DFT results

RPA@r2SCAN predicts that Mo$_5$WH$_6$ in P$\bar{6}$2m, hexagonal has an energy of mixing from WH and MoH in the P63/mmc structure of 9.594 meV/atom.